Relaxed structures from a DFT study of interstitial Li at the Ga core of the Lomer edge dislocation in GaAs (F-43m)

They can include metastable forms and reference structures, such as a clean host or a free molecule. Learned potentials proposed many of the starting structures, and made any amorphous part.

The defect in the dipole's cell (As280Ga280Li, charge -1), relaxed in r2SCAN:
561
Lattice="19.9079 -20.1493 -2.0116 19.9108 20.1493 1.9971 0 0 16.0337" pbc="T T T"
Ga 19.94 -18.001 -0.01
As 22.034 -16.562 -0.011
As 18.081 -16.491 -0.007
Ga 24.434 -12.284 -0.013
Ga 20.45 -12.24 -0.008
Ga 16.546 -12.141 -0.008
Ga 12.631 -11.982 -0.006
As 26.511 -10.893 -0.013
As 18.534 -10.752 -0.008
As 22.461 -10.806 -0.009
As 10.615 -10.675 -0.005
As 14.638 -10.678 -0.007
Ga 8.63 -6.678 -0.005
Ga 12.602 -6.678 -0.007
Ga 16.505 -6.563 -0.006
Ga 20.383 -6.476 -0.009
Ga 24.398 -6.467 -0.01
Ga 28.488 -6.392 -0.011
Ga 32.562 -6.392 -0.012
As 10.615 -5.367 -0.011
As 6.727 -5.222 -0.004
As 14.506 -5.225 -0.006
As 18.364 -5.04 -0.009
As 22.331 -5.028 -0.01
As 26.372 -4.979 -0.008
As 34.677 -4.978 -0.015
As 30.525 -4.875 -0.011
Ga 9.401 -1.225 -0.01
Ga 11.835 -1.23 -0.01
Ga 5.534 -0.824 -0.009
Ga 15.698 -0.825 -0.012
Ga 1.526 -0.741 -0.002
Ga 19.706 -0.741 -0.009
Ga 23.743 -0.698 -0.006
Ga 37.309 -0.697 -0.017
Ga 27.797 -0.627 -0.011
Ga 33.251 -0.626 -0.012
As 19.546 -19.4 1.994
Ga 18.302 -15.083 1.997
Ga 22.254 -15.14 1.994
As 20.336 -13.658 1.997
As 24.341 -13.736 1.993
As 16.476 -13.517 1.996
Ga 18.537 -9.359 1.996
Ga 22.469 -9.361 1.996
Ga 26.508 -9.403 1.992
Ga 10.615 -9.335 1.999
Ga 14.629 -9.335 1.998
As 8.606 -8.018 2
As 12.624 -8.018 1.998
As 16.581 -7.934 1.997
As 20.478 -7.9 1.996
As 24.476 -7.929 1.995
As 28.508 -7.89 1.993
Ga 10.616 -4.044 1.995
Ga 6.837 -3.868 2.003
Ga 14.397 -3.87 2.001
Ga 18.18 -3.631 1.996
Ga 22.147 -3.596 1.995
Ga 26.24 -3.519 1.996
Ga 34.81 -3.517 1.989
Ga 30.525 -3.371 1.993
As 8.794 -2.52 1.986
As 12.439 -2.524 1.987
As 5.11 -2.223 1.993
As 16.121 -2.223 1.99
As 20.059 -2.146 1.995
As 24.07 -2.119 1.998
As 36.981 -2.117 1.987
As 28.223 -2.012 1.993
As 32.825 -2.012 1.993
Ga 8.124 1.915 1.978
Ga 13.109 1.915 1.977
Ga 4.037 2.099 1.999
Ga 17.197 2.1 1.993
Ga 21.202 2.147 1.998
Ga 25.111 2.215 1.994
Ga 35.94 2.214 1.991
Ga 28.789 2.671 1.996
Ga 32.259 2.671 1.989
As 10.618 3.116 1.997
As 6.216 3.482 2.002
As 15.017 3.482 1.998
As 19.107 3.587 1.999
As 23.059 3.659 1.995
As 26.768 3.931 1.996
As 34.281 3.93 1.99
As 30.524 4.271 1.993
Ga 8.603 7.723 1.999
Ga 12.632 7.724 1.999
Ga 16.708 7.865 1.998
Ga 20.691 7.911 1.995
Ga 24.594 8.009 1.996
Ga 28.51 8.167 1.993
As 10.617 9.239 2
As 14.632 9.256 2
As 18.68 9.345 1.996
As 22.607 9.399 1.996
As 26.503 9.472 1.994
Ga 24.639 13.588 1.995
Ga 16.745 13.684 1.998
Ga 20.759 13.674 1.996
As 18.811 15.123 1.998
As 22.778 15.11 1.993
Ga 19.939 -18.001 3.999
As 22.034 -16.561 3.998
As 18.081 -16.49 4.002
Ga 24.434 -12.284 3.999
Ga 20.45 -12.239 4.001
Ga 16.547 -12.142 4.001
Ga 12.631 -11.982 4.003
As 26.511 -10.893 3.997
As 18.534 -10.752 4.001
As 22.462 -10.806 4.001
As 10.615 -10.674 4.004
As 14.638 -10.679 4.002
Ga 8.631 -6.68 4.005
Ga 12.6 -6.68 4.003
Ga 16.509 -6.567 4.002
Ga 20.384 -6.477 4
Ga 24.398 -6.467 3.999
Ga 28.489 -6.392 3.998
Ga 32.562 -6.392 3.997
As 10.615 -5.366 4.005
As 6.724 -5.228 4.005
As 14.508 -5.231 4.002
As 18.366 -5.041 4.002
As 22.331 -5.028 3.999
As 26.373 -4.979 4.001
As 34.677 -4.978 3.993
As 30.525 -4.875 3.997
Ga 9.369 -1.291 4.005
Ga 11.863 -1.291 4.005
Ga 5.507 -0.852 4.006
Ga 15.724 -0.851 4.003
Ga 1.525 -0.743 4.008
Ga 19.708 -0.744 4
Ga 23.743 -0.699 4.002
Ga 37.309 -0.697 3.992
Ga 27.797 -0.627 3.997
Ga 33.251 -0.626 3.997
As 7.74 0.531 4.005
As 13.492 0.531 4.003
As 3.669 0.701 4.008
As 17.563 0.701 4
As 21.595 0.748 4.003
As 25.613 0.839 3.998
As 35.438 0.839 3.996
Li 10.603 1.228 4.006
As 29.279 1.335 4
As 31.768 1.334 3.994
Ga 10.618 4.665 4.005
Ga 6.399 4.922 4.006
Ga 14.835 4.922 4.003
Ga 18.888 5.009 4.004
Ga 22.838 5.067 3.999
Ga 26.678 5.302 4
Ga 34.372 5.301 3.994
Ga 30.525 5.569 3.997
As 8.578 6.218 4.005
As 12.656 6.218 4.004
As 16.801 6.413 4.004
As 20.805 6.492 4
As 24.664 6.634 4
As 28.516 6.835 3.998
As 32.534 6.835 3.996
Ga 10.617 10.748 4.004
Ga 14.634 10.746 4.005
Ga 18.673 10.789 4.001
Ga 22.605 10.792 4
Ga 26.512 10.815 3.999
As 16.665 12.222 4.002
As 24.561 12.218 3.998
As 12.634 12.259 4.004
As 20.663 12.25 4
Ga 22.962 16.519 3.999
Ga 18.996 16.554 4.002
As 21.083 18.004 4
As 19.545 -19.4 6.003
Ga 18.303 -15.082 6.006
Ga 22.255 -15.14 6.003
As 20.337 -13.659 6.006
As 24.343 -13.738 6.002
As 16.476 -13.517 6.005
Ga 18.537 -9.359 6.005
Ga 22.469 -9.361 6.005
Ga 26.508 -9.402 6.002
Ga 10.615 -9.335 6.009
Ga 14.63 -9.335 6.006
As 8.605 -8.018 6.01
As 12.625 -8.018 6.008
As 16.581 -7.934 6.007
As 20.478 -7.9 6.005
As 24.476 -7.929 6.004
As 28.508 -7.89 6.002
Ga 10.615 -4.044 6.014
Ga 6.836 -3.868 6.006
Ga 14.398 -3.871 6.003
Ga 18.18 -3.631 6.007
Ga 22.147 -3.596 6.003
Ga 26.24 -3.519 6.005
Ga 34.81 -3.517 5.998
Ga 30.525 -3.371 6.001
As 8.793 -2.521 6.023
As 12.44 -2.525 6.022
As 5.11 -2.223 6.019
As 16.121 -2.223 6.015
As 20.059 -2.146 6.005
As 24.07 -2.119 6.007
As 36.98 -2.117 5.996
As 28.223 -2.012 6.002
As 32.825 -2.012 6.001
Ga 8.123 1.914 6.032
Ga 13.109 1.915 6.03
Ga 4.036 2.099 6.016
Ga 17.197 2.099 6.009
Ga 21.202 2.147 6.007
Ga 25.111 2.215 6.003
Ga 35.94 2.214 6
Ga 28.79 2.672 6.005
Ga 32.258 2.671 5.998
As 10.618 3.116 6.012
As 6.216 3.481 6.01
As 15.017 3.481 6.007
As 19.107 3.587 6.008
As 23.059 3.659 6.004
As 26.768 3.932 6.004
As 34.281 3.93 5.999
As 30.524 4.271 6.001
Ga 8.603 7.723 6.01
Ga 12.632 7.724 6.01
Ga 16.708 7.864 6.01
Ga 20.691 7.911 6.005
Ga 24.593 8.008 6.005
Ga 28.51 8.167 6.002
As 10.617 9.239 6.009
As 14.632 9.256 6.01
As 18.679 9.344 6.005
As 22.607 9.399 6.005
As 26.503 9.471 6.003
Ga 24.634 13.584 6.003
Ga 16.744 13.684 6.007
Ga 20.758 13.673 6.005
As 18.811 15.122 6.006
As 22.776 15.109 6.004
Ga 19.942 -18 8.008
As 22.039 -16.563 8.006
As 18.082 -16.491 8.01
Ga 24.434 -12.285 8.007
Ga 20.45 -12.239 8.01
Ga 16.547 -12.141 8.009
Ga 12.631 -11.982 8.012
As 26.512 -10.895 8.004
As 18.534 -10.752 8.009
As 22.462 -10.806 8.009
As 10.615 -10.675 8.013
As 14.638 -10.678 8.011
Ga 8.628 -6.678 8.014
Ga 12.603 -6.678 8.012
Ga 16.505 -6.564 8.01
Ga 20.383 -6.476 8.009
Ga 24.398 -6.467 8.008
Ga 28.488 -6.392 8.007
Ga 32.562 -6.393 8.005
As 10.615 -5.369 8.018
As 6.726 -5.222 8.015
As 14.506 -5.224 8.012
As 18.365 -5.04 8.012
As 22.331 -5.028 8.008
As 26.373 -4.979 8.01
As 34.677 -4.978 8.002
As 30.525 -4.875 8.006
Ga 9.399 -1.224 8.018
Ga 11.836 -1.23 8.017
Ga 5.533 -0.825 8.021
Ga 15.698 -0.826 8.017
Ga 1.525 -0.74 8.017
Ga 19.707 -0.741 8.01
Ga 23.743 -0.698 8.011
Ga 37.309 -0.697 8.001
Ga 27.797 -0.627 8.006
Ga 33.251 -0.626 8.005
As 7.734 0.525 8.025
As 13.496 0.524 8.022
As 3.667 0.697 8.019
As 17.564 0.697 8.011
As 21.596 0.748 8.011
As 25.614 0.839 8.007
As 35.437 0.839 8.004
As 29.279 1.335 8.009
As 31.768 1.335 8.002
Ga 6.399 4.915 8.022
Ga 14.834 4.915 8.019
Ga 18.887 5.009 8.013
Ga 22.838 5.067 8.008
Ga 26.678 5.302 8.008
Ga 34.372 5.301 8.003
Ga 30.525 5.569 8.006
As 8.581 6.21 8.012
As 12.653 6.211 8.011
As 16.798 6.41 8.014
As 20.804 6.492 8.009
As 24.664 6.634 8.009
As 28.516 6.835 8.006
As 32.535 6.835 8.005
Ga 10.617 10.747 8.014
Ga 14.634 10.747 8.015
Ga 18.673 10.789 8.01
Ga 22.605 10.792 8.01
Ga 26.512 10.815 8.007
As 16.665 12.222 8.011
As 24.561 12.218 8.008
As 12.634 12.259 8.013
As 20.663 12.25 8.01
Ga 22.962 16.519 8.009
Ga 18.995 16.554 8.011
As 21.083 18.004 8.01
Ga 10.617 4.649 8.05
As 19.547 -19.4 10.011
Ga 18.303 -15.082 10.014
Ga 22.256 -15.14 10.01
As 20.337 -13.659 10.014
As 24.344 -13.739 10.01
As 16.476 -13.517 10.013
Ga 18.536 -9.358 10.013
Ga 22.468 -9.36 10.013
Ga 26.509 -9.404 10.009
Ga 10.615 -9.333 10.017
Ga 14.629 -9.334 10.016
As 8.605 -8.016 10.019
As 12.625 -8.016 10.017
As 16.58 -7.932 10.015
As 20.478 -7.9 10.014
As 24.477 -7.929 10.012
As 28.508 -7.891 10.01
Ga 10.615 -4.025 10.015
Ga 6.841 -3.858 10.018
Ga 14.394 -3.862 10.016
Ga 18.176 -3.625 10.015
Ga 22.146 -3.595 10.012
Ga 26.24 -3.518 10.013
Ga 34.81 -3.517 10.006
Ga 30.525 -3.371 10.01
As 8.791 -2.507 10.016
As 12.444 -2.513 10.015
As 5.111 -2.216 10.021
As 16.12 -2.217 10.018
As 20.059 -2.146 10.013
As 24.07 -2.119 10.015
As 36.98 -2.117 10.005
As 28.224 -2.012 10.01
As 32.824 -2.012 10.009
Ga 8.174 1.915 10.024
Ga 13.059 1.914 10.022
Ga 4.046 2.102 10.022
Ga 17.186 2.102 10.015
Ga 21.199 2.148 10.016
Ga 25.11 2.215 10.011
Ga 35.941 2.214 10.008
Ga 28.789 2.672 10.013
Ga 32.259 2.671 10.006
As 10.617 3.096 10.023
As 6.236 3.469 10.021
As 14.997 3.468 10.018
As 19.102 3.586 10.017
As 23.058 3.659 10.012
As 26.767 3.931 10.012
As 34.282 3.93 10.007
As 30.524 4.271 10.01
Ga 8.603 7.718 10.02
Ga 12.631 7.719 10.02
Ga 16.708 7.863 10.018
Ga 20.691 7.911 10.013
Ga 24.594 8.009 10.013
Ga 28.51 8.167 10.011
As 10.617 9.237 10.017
As 14.631 9.254 10.018
As 18.679 9.344 10.014
As 22.607 9.399 10.014
As 26.503 9.472 10.012
Ga 24.638 13.588 10.012
Ga 16.745 13.684 10.016
Ga 20.759 13.674 10.014
As 18.811 15.123 10.015
As 22.777 15.11 10.014
Ga 19.942 -18 12.015
As 22.039 -16.563 12.014
As 18.082 -16.491 12.018
Ga 24.434 -12.285 12.013
Ga 20.45 -12.239 12.018
Ga 16.547 -12.142 12.018
Ga 12.63 -11.982 12.02
As 26.511 -10.895 12.014
As 18.533 -10.751 12.017
As 22.462 -10.806 12.017
As 10.615 -10.674 12.021
As 14.638 -10.679 12.019
Ga 8.632 -6.672 12.021
Ga 12.599 -6.672 12.019
Ga 16.505 -6.562 12.019
Ga 20.382 -6.475 12.017
Ga 24.398 -6.466 12.015
Ga 28.488 -6.392 12.014
Ga 32.562 -6.393 12.013
As 10.615 -5.357 12.02
As 6.726 -5.22 12.022
As 14.506 -5.223 12.02
As 18.364 -5.039 12.018
As 22.331 -5.027 12.016
As 26.373 -4.979 12.018
As 34.677 -4.978 12.01
As 30.525 -4.875 12.014
Ga 9.401 -1.231 12.02
Ga 11.836 -1.236 12.02
Ga 5.542 -0.82 12.022
Ga 15.69 -0.821 12.019
Ga 1.528 -0.739 12.025
Ga 19.704 -0.74 12.017
Ga 23.742 -0.698 12.019
Ga 37.31 -0.696 12.009
Ga 27.797 -0.627 12.014
Ga 33.251 -0.626 12.014
As 7.744 0.528 12.022
As 13.487 0.527 12.02
As 3.671 0.698 12.025
As 17.561 0.698 12.018
As 21.594 0.748 12.02
As 25.613 0.839 12.015
As 35.438 0.839 12.013
As 29.279 1.335 12.017
As 31.768 1.334 12.011
Ga 10.617 4.637 12.021
Ga 6.402 4.915 12.023
Ga 14.832 4.915 12.02
Ga 18.886 5.009 12.02
Ga 22.837 5.067 12.016
Ga 26.678 5.302 12.017
Ga 34.372 5.301 12.011
Ga 30.525 5.569 12.014
As 8.583 6.209 12.022
As 12.65 6.209 12.021
As 16.797 6.409 12.021
As 20.804 6.492 12.017
As 24.663 6.633 12.017
As 28.516 6.835 12.015
As 32.535 6.834 12.013
Ga 10.617 10.746 12.021
Ga 14.634 10.745 12.022
Ga 18.673 10.79 12.018
Ga 22.606 10.793 12.018
Ga 26.512 10.816 12.017
As 16.665 12.221 12.019
As 24.562 12.22 12.016
As 12.634 12.258 12.021
As 20.663 12.251 12.018
Ga 22.967 16.525 12.017
Ga 18.997 16.555 12.019
As 21.083 18.004 12.018
As 19.545 -19.401 14.019
Ga 18.303 -15.083 14.023
Ga 22.255 -15.14 14.017
As 20.337 -13.659 14.022
As 24.343 -13.738 14.017
As 16.476 -13.517 14.022
Ga 18.536 -9.358 14.021
Ga 22.468 -9.36 14.021
Ga 26.508 -9.402 14.016
Ga 10.615 -9.333 14.025
Ga 14.629 -9.333 14.022
As 8.606 -8.016 14.024
As 12.624 -8.016 14.022
As 16.58 -7.932 14.023
As 20.478 -7.9 14.021
As 24.476 -7.928 14.02
As 28.508 -7.89 14.018
Ga 10.616 -4.026 14.024
Ga 6.842 -3.858 14.026
Ga 14.393 -3.862 14.024
Ga 18.175 -3.626 14.021
Ga 22.146 -3.595 14.02
Ga 26.239 -3.518 14.021
Ga 34.81 -3.517 14.014
Ga 30.525 -3.371 14.018
As 8.792 -2.507 14.025
As 12.443 -2.512 14.025
As 5.112 -2.216 14.024
As 16.12 -2.217 14.02
As 20.059 -2.146 14.02
As 24.07 -2.119 14.023
As 36.981 -2.117 14.013
As 28.224 -2.012 14.018
As 32.825 -2.012 14.018
Ga 8.174 1.915 14.02
Ga 13.059 1.914 14.018
Ga 4.046 2.102 14.027
Ga 17.186 2.102 14.02
Ga 21.199 2.148 14.023
Ga 25.11 2.215 14.019
Ga 35.941 2.214 14.017
Ga 28.789 2.672 14.022
Ga 32.259 2.671 14.015
As 10.617 3.096 14.019
As 6.236 3.469 14.025
As 14.997 3.469 14.021
As 19.102 3.586 14.024
As 23.058 3.659 14.02
As 26.767 3.931 14.021
As 34.282 3.93 14.015
As 30.524 4.271 14.018
Ga 8.603 7.719 14.023
Ga 12.631 7.719 14.022
Ga 16.708 7.864 14.024
Ga 20.692 7.912 14.021
Ga 24.593 8.008 14.021
Ga 28.51 8.168 14.019
As 10.617 9.237 14.025
As 14.631 9.254 14.027
As 18.679 9.344 14.022
As 22.608 9.4 14.022
As 26.502 9.471 14.02
Ga 24.639 13.59 14.02
Ga 16.745 13.684 14.023
Ga 20.76 13.676 14.022
As 18.811 15.123 14.023
As 22.778 15.112 14.02
As 7.736 0.524 16.02
As 13.495 0.524 16.018
As 3.668 0.697 16.031
As 17.564 0.698 16.023
As 21.595 0.747 16.027
As 25.614 0.839 16.023
As 35.438 0.839 16.021
As 29.279 1.335 16.026
As 31.768 1.334 16.019
Ga 10.617 4.649 15.992
Ga 6.399 4.916 16.023
Ga 14.835 4.915 16.02
Ga 18.887 5.009 16.027
Ga 22.838 5.067 16.025
Ga 26.678 5.302 16.025
Ga 34.372 5.301 16.019
Ga 30.525 5.569 16.022
As 8.581 6.21 16.031
As 12.653 6.211 16.03
As 16.798 6.411 16.028
As 20.804 6.492 16.025
As 24.663 6.633 16.026
As 28.516 6.835 16.023
As 32.535 6.834 16.021
Ga 10.617 10.747 16.028
Ga 14.635 10.747 16.029
Ga 18.673 10.79 16.026
Ga 22.606 10.793 16.026
Ga 26.512 10.816 16.023
As 16.666 12.222 16.027
As 24.562 12.22 16.024
As 12.634 12.259 16.029
As 20.664 12.251 16.025
Ga 22.967 16.525 16.024
Ga 18.997 16.555 16.027
As 21.084 18.004 16.026
